Computed values

| Formula | Symmetry | System | Theory | Remark | Result |
|---|---|---|---|---|---|
| Li2Mg4CoAu | R-3m, rhombohedral | - | DFT (r2SCAN) | - | density of states within about 0.2 eV of the Fermi energy 0.507 states/eV per atom |
| TiP-type hafnium monophosphide | - | neutral P on the Hf site, 32-atom cell | DFT (LDA) | - | density of states within about 0.4 eV of the Fermi energy 0.296 states/eV per atom |
| W3MoS4Te4 | P3m1 | Bi substituting for Te (site 4 of 4), 25% Bi | DFT (LDA) | - | calculated gap between the highest occupied and lowest unoccupied levels 0.000 eV |
| MgCdZn3S5 | R3m | (11-20) surface, 3.8 Å film | DFT (LDA) | - | ionisation energy 6.29 eV |
| AlBNP | P-6m2, hexagonal | O substitutional on N, 1 in 12 | MACE-MPA-0 (machine-learned potential) | doubtful: it includes the strain energy of another functional's geometry | substitution energy -3.13 eV |
| titanium monosulphide (10-10) | P6_3/mmc, hexagonal | 8.3 Å film | DFT (PBEsol) | - | density of states within about 0.2 eV of the Fermi energy 1.091 states/eV per atom |
| GaAl2Sb3 | P3m1, trigonal | neutral Sb vacancy (next to 3 Al and 1 Ga), 24-atom cell | DFT (PBE) | doubtful | total magnetization of the cell 0.195 μB; maximum local spin moment 0.011 μB |
| MoSeTe | P-3m1, trigonal | 2D slab, 1 layer | RPBE | doubtful | ionisation energy 4.63 eV |
| columbium (110) | - | 13.9 Å film | DFT (PBEsol) | - | average nearest-neighbor distance 2.776 Å; film thickness (nucleus to nucleus) 11.38 Å; smallest interatomic separation 2.753 Å |
| HfTiSi2 | Pmn21 | - | DFT (PBEsol) | - | unit-cell edge length a 3.687 Å; unit-cell parameter b 6.641 Å; length of lattice vector c 5.098 Å; ρ_calc 7.516 g/cc; average nearest-neighbor distance 2.513 Å; smallest interatomic separation 2.419 Å |
| InGa2As3 (010) | Cmc2_1, orthorhombic | 10.6 Å film | PET-OMAD-S (machine-learned potential) | - | specific surface energy 0.53 J/m^2 |
| monoclinic zirconium(IV) oxide (001) | - | 5.2 Å film | DFT (r2SCAN) | - | ionisation energy 7.40 eV |
| beta-indium monochloride | Cmcm, orthorhombic | neutral interstitial H atom, 24-atom cell | r2SCAN+rVV10 | - | calculated gap between the highest occupied and lowest unoccupied levels 0.000 eV |
| Hf2GeSiO8 | C2/m, monoclinic | - | MACE-MPA-0 (machine-learned potential) | - | bulk modulus B 213 GPa |
| GdRu2Si2 | I4/mmm, tetragonal | Au substitutional on Ru, 25% Au | LAK | - | density of states within about 0.4 eV of the Fermi energy 0.421 states/eV per atom; spin polarization near EF -0.64 %; total magnetization of the cell 14.23 μB; maximum local spin moment 6.764 μB |
| B2 nickel monoaluminide (110) | - | 14.2 Å film | EAM (force field) | - | specific surface energy 1.89 J/m^2 |